Computed values

Formula  Symmetry  System  Theory  Remark  Result
AlB4N5  No. 82  uniaxial strain ∥ [001]: +3%, transverse dimensions constant  GFN1-xTB (tight binding)  -  calculated minimum direct band gap 4.424 eV
RbCd2Zn2As3  No. 115  -  MS2  doubtful: it includes the strain energy of another functional's geometry  ΔHf -0.2 eV atom⁻¹
Al4As3Sb  No. 160  -  PBE0  -  calculated minimum direct band gap 2.156 eV
PdAu2In  No. 156  uniaxial [11-20] strain of -0.75%  DFT (PBEsol)  -  DOS within ~0.2 eV of EF 0.355 states/eV per atom; mean Fermi speed 7.544 10⁵ m/s; E_strained − E_unstrained -0.010 meV/atom; longitudinal stress in uniaxial tension (+) or compression (−) 0.005 GPa